First-principles data

Q: What does r²SCAN give for orthorhombic Li$_5$Ca$_7$Sn$_{11}$ (Cmcm)?
A: The average interband ε₂ between 800 and 2500 nm is 12.

Q: What does r²SCAN give for tetragonal Mg$_4$Pd$_{15}$Zn (P4/mmm)?
A: The average interband ε₂ between 800 and 2500 nm is 34.

Q: What does r²SCAN give for orthorhombic Y$_6$Zn$_5$Sn (Immm)?
A: The average interband ε₂ between 800 and 2500 nm is 19.

Q: What does r2SCAN+rVV10 give for monoclinic Nb$_2$PtSe$_2$S$_4$ (C2/m)?
A: The average interband ε₂ between 800 and 2500 nm is 3.8.

Task: estimate the r²SCAN result for tetragonal SrLa$_2$YIr (P4/mmm).
Answer: average interband ε₂ between 800 and 2500 nm 27

Task: estimate the r²SCAN result for orthorhombic ZrTaOs (Imma).
Answer: average interband ε₂ between 800 and 2500 nm 36

Task: estimate the r²SCAN result for tetragonal Ca$_2$YSn$_9$ (P4/mmm).
Answer: average interband ε₂ between 800 and 2500 nm 79

Task: estimate the r²SCAN result for monoclinic Ba$_3$RhIn (C2/m).
Answer: average interband ε₂ between 800 and 2500 nm 23

Q: What does r²SCAN give for Sr2NiPt (Amm2)?
A: The average interband ε₂ between 800 and 2500 nm is 20.

Task: estimate the r2SCAN+rVV10 result for monoclinic La$_4$PtAsS$_2$ (P2/m).
Answer: average interband ε₂ between 800 and 2500 nm 16

Task: estimate the r²SCAN result for orthorhombic La$_2$GaSi$_2$ (Immm).
Answer: average interband ε₂ between 800 and 2500 nm 27

Task: estimate the r²SCAN result for monoclinic Ca$_4$Ga$_2$Si$_5$ (P2/m).
Answer: average interband ε₂ between 800 and 2500 nm 26